{"compound": "Cl on S's site in free-standing monolayer WS2 (2H) under 2% biaxial tension", "method": "dielectric-dependent range-separated hybrid r2SCAN", "preferred charge state when the Fermi level lies at the middle of the band gap [e]": 1, "most positive stable charge state [e]": 1, "most negative thermodynamically stable charge [e]": 0.00}
{"compound": "bare Al(111)", "system": "O atom (in C8H10O2Ru; bonded to C; one of 2 alike) of the adsorbed product of the step Ru(dmbd)(CO)3 → Ru(dmbd)(CO)2* + CO* (dmbd = 2,3-dimethylbutadiene), coverage 0.91 per nm²", "method": "r2SCAN on r2SCAN+rVV10 geometries", "remark": "the product may have lower forms", "ground-state QTAIM charge of O [e]": -1.17, "net Bader charge of the core-ionized oxygen atom, core-hole charge included [e]": -0.75, "core-hole-induced increase in the adsorbate's Bader electron count (overestimates CT)": 0.84}
{"compound": "substrate-free Hf0.5Zr0.5O2 film with a thickness of 6 cation layers, cut parallel to the (001) plane of the polar Pca21 crystal", "system": "polar axis along c, alternating Hf/Zr layers, uptake of 1 H2O per 26 Å² on each face, face polarity labels taken from the as-cut slab", "method": "one-shot HSE06 on r2SCAN+rVV10 orbitals and geometries", "remark": "not checked against measurements; the film left that phase as it relaxed, and what it became depends on the search; sensitive to the arrangement of H; the k-mesh can miss a band edge", "ionization energy (IE) of the surface toward which the polarization points [eV]": 7.77, "ionisation energy I of the surface with negative bound charge [eV]": 7.23, "EA of the positively polarized surface [eV]": 1.98, "electron affinity (EA) on the face with negative polarisation charge [eV]": 1.44, "calculated bandgap (counting any surface states) [eV]": 5.79}
{"compound": "reaction Ti(C6H6)2(g) + Al(CH3)3(g) → TiAl(s) + 2 C6H6(g) + 3/4 C2H4(g) + 3/2 CH4(g)", "method": "ωB97M-V with measured sublimation enthalpies and rev-vdW-DF2's formation energy of the solid", "remark": "this method missed its lab check", "ΔH_r at 298 K [eV]": -1.66}
{"compound": "InAs (space group F-43m) doped with 2.8×10²⁰ cm⁻³ O occupying 1.56% of the As sublattice", "system": "ordered neutral dopants, lattice constants fixed at pristine r2SCAN+rVV10 values", "method": "r²SCAN", "remark": "not checked against measurements", "average linear lattice expansion if the cell were free to relax [%]": -0.216, "Δa/a per unit doping concentration [Å3]": -7.77, "calculated bandgap variation arising from impurity-induced lattice strain alone [eV]": 0.036}
{"compound": "reaction Mo(N(CH3)2)3(NH)* → Mo(HN(CH3)2)(N(CH3)2)2N* on Mo/N-terminated β-Mo2N(001)", "method": "rev-vdW-DF2", "remark": "this method missed its lab check", "activation energy from the adsorbed reactant [eV]": 1.42}
{"compound": "α-Si3N4", "system": "Y substituting for Si, Wyckoff 6c, CN = 4 (N), d_avg = 1.74 Å", "method": "DD-RSH-CAM", "remark": "this method missed its lab check", "(0/-) charge transition level above the VBM [eV]": 2.08, "(0/-) charge transition level below the CBM [eV]": 5.17}
{"compound": "bilayer model 2 of a-SiO2 on top of a-InGaZnO4", "system": "O atom (bonded to 1 H at 0.99 Å, 1 Zn at 1.94 Å and 2 In at 2.15 to 2.35 Å; bonded to the added H; 4.8 Å into the amorphous InGaZnO4 from the interface) at Mg on Ga's site with added H (charge 0; 4.3 Å into the amorphous InGaZnO4 from the interface) in a stack", "method": "HSE06 ΔSCF", "remark": "atoms' shifts narrowly missed their lab check; one small model of the interface", "O 1s core-level shift (CLS) referenced to the same atom in the defect-free cell [eV]": 2.16}